Calculated properties

Calculations on the surface reaction *HF → *F + *H on the Ru(0001) surface already carrying 11.8 fluorine atoms per nm² (supercell area of 1.02 nm²) with optB88-vdW//rev-vdW-DF2 (remark: the same calculation in rev-vdW-DF2 missed its lab check on clean surfaces' barriers; it binds differently on the clean surface) yield a change in transition-state energy from the clean surface, with both energies relative to the gas of 0.94 eV.
Calculations on the reaction CH3CH2I* → C2H5* + I* on Rh(111) precovered with 1.9 (Cp) per nm² (1.57 nm² cell) with r2SCAN+rVV10//rev-vdW-DF2 (remark: the same calculation in rev-vdW-DF2 missed its lab check on clean surfaces' barriers; the slab's lower magnetic state isn't used; the clean surface's cell may differ in width) yield a change in transition-state energy from the clean surface, with both energies relative to the gas of 0.21 eV.